compound  symmetry  system  theory  remark  result
HfPd2(1 1 0) surface  No. 139  7.3 Å film  PBE  -  mean nearest-neighbor separation 2.731 Å; z_max − z_min of the slab's atomic positions 4.704 Å; minimum interatomic distance 2.730 Å
CGeSn2(11-20) surface  No. 160  7.7 Å film  LDA  -  mean nearest-neighbor separation 2.258 Å; z_max − z_min of the slab's atomic positions 7.260 Å; minimum interatomic distance 2.098 Å
CuO3Ta(11-20) surface  No. 167  10.3 Å film  PBEsol  -  mean nearest-neighbor separation 1.892 Å; z_max − z_min of the slab's atomic positions 10.31 Å; minimum interatomic distance 1.792 Å
AlCu(10-11) surface  No. 166  7.2 Å film  PBE  -  mean nearest-neighbor separation 2.481 Å; z_max − z_min of the slab's atomic positions 5.941 Å; minimum interatomic distance 2.473 Å
tetragonal scheelite BiO4V(0 0 1) surface  -  5.8 Å film  r2SCAN  -  mean nearest-neighbor separation 1.816 Å; z_max − z_min of the slab's atomic positions 4.566 Å; minimum interatomic distance 1.657 Å
NiPdSi2(0 0 1) surface  No. 11  11.7 Å film  PBEsol  -  mean nearest-neighbor separation 2.310 Å; z_max − z_min of the slab's atomic positions 10.46 Å; minimum interatomic distance 2.264 Å
NbO4V(1 0 0) surface  No. 119  5.8 Å film  PBE  -  mean nearest-neighbor separation 1.891 Å; z_max − z_min of the slab's atomic positions 4.779 Å; minimum interatomic distance 1.766 Å
Fe  -  film with its surfaces parallel to the (111) planes, about 7 Å thick, with Ru for the outermost Fe  PBEsol  -  mean nearest-neighbor separation 2.389 Å; thickness between the outermost atoms 6.351 Å; first-neighbor distance from a substitutional site to the film's host atoms 2.378 Å
TiW(0 1 0) surface  No. 65  6.8 Å film  PBEsol  -  mean nearest-neighbor separation 2.674 Å; z_max − z_min of the slab's atomic positions 4.549 Å; minimum interatomic distance 2.634 Å
NiCu  P4/nmm  (001) surface, 7.0 Å film  PBEsol  -  mean nearest-neighbor separation 2.451 Å; z_max − z_min of the slab's atomic positions 5.156 Å; minimum interatomic distance 2.435 Å
CoMo3Ru3(11-20) surface  No. 160  6.7 Å film  PBEsol  -  mean nearest-neighbor separation 2.513 Å; z_max − z_min of the slab's atomic positions 5.267 Å; minimum interatomic distance 2.272 Å
L12 Ag3Au  Pm-3m  (111) surface, 9.6 Å film  PBE  -  mean nearest-neighbor separation 2.911 Å; z_max − z_min of the slab's atomic positions 7.154 Å; minimum interatomic distance 2.905 Å
HfTe2  P63mc  sheet, 2 layers  PBE+D3(BJ)  -  mean nearest-neighbor separation 2.875 Å; thickness between the outermost atoms 10.36 Å; average spacing between adjacent layers 6.759 Å
AsTa(1 0 0) surface  No. 109  6.8 Å film  LDA  -  mean nearest-neighbor separation 2.535 Å; z_max − z_min of the slab's atomic positions 5.549 Å; minimum interatomic distance 2.441 Å
α-cristobalite O2Si(1 0 0) surface  -  10.2 Å film  PBE  -  mean nearest-neighbor separation 1.596 Å; z_max − z_min of the slab's atomic positions 9.517 Å; minimum interatomic distance 1.539 Å
NbO4Ti(1 0 0) surface  No. 44  7.8 Å film  PBEsol  -  mean nearest-neighbor separation 1.840 Å; z_max − z_min of the slab's atomic positions 6.169 Å; minimum interatomic distance 1.801 Å
Ni3Pt2(0 0 1) surface  No. 12  8.3 Å film  PBEsol  -  mean nearest-neighbor separation 2.484 Å; z_max − z_min of the slab's atomic positions 7.122 Å; minimum interatomic distance 2.462 Å
Al2CoIr(1 1 0) surface  No. 225  8.3 Å film  PBEsol  -  mean nearest-neighbor separation 2.481 Å; z_max − z_min of the slab's atomic positions 6.396 Å; minimum interatomic distance 2.433 Å
CdZnO2  R3m  (11-20) surface, 5.0 Å film  PBEsol  -  mean nearest-neighbor separation 1.940 Å; z_max − z_min of the slab's atomic positions 3.604 Å; minimum interatomic distance 1.847 Å
Ni2ScSi2(1 0 0) surface  No. 139  7.6 Å film  PBE  -  mean nearest-neighbor separation 2.357 Å; z_max − z_min of the slab's atomic positions 6.088 Å; minimum interatomic distance 2.231 Å
SiTi(0 1 0) surface  No. 65  6.2 Å film  PBEsol  -  mean nearest-neighbor separation 2.622 Å; z_max − z_min of the slab's atomic positions 4.117 Å; minimum interatomic distance 2.621 Å
Br4Cl2Pb3  -  2D sheet  PBE  -  mean nearest-neighbor separation 2.995 Å; thickness between the outermost atoms 3.379 Å; a 7.698 Å; cell length b 13.33 Å; mean separation ⟨d⟩ between bromine and its 3 closest neighbors 3.078 Å; mean separation ⟨d⟩ between chlorine and its 3 closest neighbors 2.938 Å
NbRu2Ti(1 1 0) surface  No. 123  6.6 Å film  PBE  -  mean nearest-neighbor separation 2.652 Å; z_max − z_min of the slab's atomic positions 4.568 Å; minimum interatomic distance 2.593 Å
LaZn2  Imma  (110) surface, 7.9 Å film  PBEsol  -  mean nearest-neighbor separation 2.712 Å; z_max − z_min of the slab's atomic positions 6.829 Å; minimum interatomic distance 2.550 Å
Al2GaTl  No. 10  -  PBEsol  doubtful  mean nearest-neighbor separation 3.001 Å
CoCuNi  -  film with its surfaces parallel to the (100) planes, about 12 Å thick ({0001} on the underlying hexagonal axes), with Ru for the outermost Co  PBEsol  -  mean nearest-neighbor separation 2.427 Å; thickness between the outermost atoms 10.42 Å; first-neighbor distance from a substitutional site to the film's host atoms 2.475 Å
InCu3O2  R-3m  (0001) surface, 6.5 Å film  PBEsol  -  mean nearest-neighbor separation 1.914 Å; z_max − z_min of the slab's atomic positions 4.084 Å; minimum interatomic distance 1.823 Å
CuLaO2  -  film with its surfaces parallel to the (11-20) planes, about 8 Å thick, with In for the outermost La  PBE  -  mean nearest-neighbor separation 1.935 Å; thickness between the outermost atoms 5.449 Å; first-neighbor distance from a substitutional site to the film's host atoms 2.086 Å
As2In3N(11-20) surface  No. 156  4.0 Å film  PBEsol  -  mean nearest-neighbor separation 2.328 Å; z_max − z_min of the slab's atomic positions 3.046 Å; minimum interatomic distance 2.069 Å
IrSi2Ti(0 1 0) surface  No. 26  9.3 Å film  PBEsol  -  mean nearest-neighbor separation 2.387 Å; z_max − z_min of the slab's atomic positions 8.753 Å; minimum interatomic distance 2.301 Å
CN2Ti3(0 0 1) surface  No. 139  19.1 Å film  r2SCAN  -  mean nearest-neighbor separation 2.102 Å; z_max − z_min of the slab's atomic positions 17.22 Å; minimum interatomic distance 2.015 Å
CHf2N(11-20) surface  No. 166  4.8 Å film  PBEsol  -  mean nearest-neighbor separation 2.213 Å; z_max − z_min of the slab's atomic positions 3.295 Å; minimum interatomic distance 2.195 Å